Computed values

compound & symmetry & case & functional & remark & result \\
\hline
CsSrBi & No. 129 & at p = 3 GPa & PBEsol & - & harmonic mean of the directional hole effective masses 0.632 m_0; Voigt–Reuss–Hill shear modulus 5.53 GPa; isotropic Young's modulus in the Voigt–Reuss–Hill (VRH) scheme 15.51 GPa; elastic stiffness constant C$_{11}$ 38.45 GPa; elastic stiffness constant C$_{12}$ 18.02 GPa \\
C$_{10}$H$_{14}$O$_{4}$Pt & No. 2 & ε$_{biax}$ = +1% in the (001) plane & optB88-vdW & doubtful & harmonic mean of the directional hole effective masses 2.480 m_0 \\
La$_{2}$Ti$_{2}$SiO$_{9}$ & No. 12 & - & PBEsol & doubtful & harmonic mean of the directional hole effective masses 2.818 m_0 \\
SnPt2S3Se3 & P3m1 & -2.4% biaxial strain in the (0001) plane, other dimensions held & r2SCAN+D3(BJ) & - & harmonic mean of the directional hole effective masses 1.309 m_0; strain energy 17.67 meV atom⁻¹; average of the two in-plane principal stresses (tension taken as positive) -5.822 GPa \\
C$_{5}$H$_{5}$BO$_{4}$ & No. 14 & biaxially strained by +2.4% in the (001) plane, cell otherwise fixed & rVV10 & - & harmonic mean of the directional hole effective masses 2.555 m_0; strain energy 1.275 meV atom⁻¹; average of the two in-plane principal stresses (tension taken as positive) 0.812 GPa \\
C$_{6}$H$_{12}$N$_{2}$O$_{4}$Sn & No. 15 & - & r2SCAN+rVV10 & doubtful & harmonic mean of the directional hole effective masses 6.282 m_0 \\
PbZrO$_{3}$ & No. 38 & - & mBJ & - & harmonic mean of the directional hole effective masses 0.711 m_0 \\
monoclinic InNbO$_{4}$ & - & +1.6% strain along [100], no Poisson relaxation & PBEsol & - & harmonic mean of the directional hole effective masses 1.943 m_0; strain energy 2.096 meV atom⁻¹; σ (uniaxial, tension positive) 3.982 GPa \\